NTe2O7 in Pnma by r2SCAN+rVV10 -> calculated band gap 0.00 eV
C9H10ClF2NPd in P-1 by r2SCAN+rVV10 -> field gradient Vzz (N) -4.93 ×10²¹ V/m², field gradient's asymmetry (N) 0.07, quadrupole coupling size (N) 2.43 MHz, highest NQR line (N) 1.87 MHz, field gradient Vzz (Cl) -11.0 ×10²¹ V/m², field gradient's asymmetry (Cl) 0.87
Ca5Si2Te2 in Cmce by r2SCAN+rVV10 -> volume 27.5 Å³ per atom
Sc6MnRu5 in Immm by DFT (r2SCAN) -> nearest neighbours (Sc–Ru) 2.74 Å, nearest neighbours (Sc–Mn) 2.84 Å
Ti4SiN2S in P-6m2 by DFT (r2SCAN) -> interband ε2 (3 eV) 11, interband ε2 (5 eV) 9.0
TiZnAl2 in P4/mmm by DFT (r2SCAN) -> mean Bader basin volume (Ti) 11.8 Å³, mean Bader basin volume (Zn) 17.8 Å³, mean Bader basin volume (Al) 15.3 Å³
Cs3Rb2ReO6 in C2/m by DFT (r2SCAN) -> field gradient Vzz (Rb) 10.5 ×10²¹ V/m², field gradient's asymmetry (Rb) 0.09, quadrupole coupling size (Rb) 33.7 MHz, highest NQR line (Rb) 16.9 MHz, field gradient Vzz (Re) 4.38 ×10²¹ V/m², field gradient's asymmetry (Re) 0.07
K2CeSc2Se6 in C2/m by r2SCAN+rVV10 -> energy above hull 33 meV/atom, cohesive energy 4.67 eV/atom, density 4.07 g/cm³
Ca3Cu3Ge in C2/m by DFT (r2SCAN) -> mean Bader basin volume (Ca) 15.4 Å³, mean Bader basin volume (Cu) 26.8 Å³, mean Bader basin volume (Ge) 26.0 Å³
Ca4Ag3Ga in Pmm2 by DFT (r2SCAN) -> plasma frequency 3.53 eV, rms Fermi velocity 4.38 ×10⁵ m/s, resistivity times mean free path 19.4 ×10⁻¹⁶ Ω m², lowest plasma frequency 3.00 eV, highest plasma frequency 3.94 eV, resistivity times mean free path along best axis 16.6 ×10⁻¹⁶ Ω m²
Ba2MgH6 in P-3m1 by DFT (r2SCAN) -> bulk modulus 40 GPa
RbNpF6 in R-3 by DFT (r2SCAN) -> sizes of spin moments (with spin-orbit coupling, Np) 1.65 μB, net spin moment (with spin-orbit coupling) 1.88 μB per formula unit